DFT results

1. InCl2F + HCl → InCl3 + HF (gas-phase protonolysis): ωB97X-D3(BJ) ΔrS(298 K, 1 bar) -13.3 J/(mol K), zero-point energy correction to the reaction enthalpy 4.9 kJ mol⁻¹
2. (V_O + F) near the interface of amorphous SiO2 with overlying monoclinic HfO2(001), distance to interface 1 = 1.5 Å, in m-HfO2: r2SCAN meta-GGA (remark: one site in one model; a lower state of another sort isn't counted; not checked against measurements) binding energy (positive if bound) relative to a free F atom (Fermi level at the VBM of monoclinic HfO2) 4.94 eV, binding energy (positive if bound) relative to a free F atom (Fermi level at mid-gap of monoclinic HfO2) 7.23 eV
3. a shorted capacitor of tetragonal (P4mm) BaTiO3 (001) between Fe(001) electrodes, 16 cation planes thick, ending in TiO2 below and BaO above, bcc Fe strained to fit the film, abrupt single-domain model, polarized away from the top interface, reached by spontaneous reversal from the opposite polarity, planes counted from the interface that the polarization points away from: r2SCAN+rVV10 (remark: not checked against measurements) average cation charge from Bader analysis in cation layer 13 1.56 e, average cation charge from Bader analysis in cation layer 14 2.28 e, average cation charge from Bader analysis in cation layer 15 1.57 e, average cation charge from Bader analysis in cation layer 16 1.94 e
4. CF3CHO_ads on rhodium (100): rev-vdW-DF2 d(O_ads–Rh_surf), shortest 2.10 Å, d(C_ads–Rh_surf), shortest 2.11 Å, d(H_ads–Rh_surf), shortest 1.88 Å, d_O–C of the adsorbed species 1.39 Å, d_C–H of the adsorbed species 1.18 Å, adsorbate C–C bond length 1.54 Å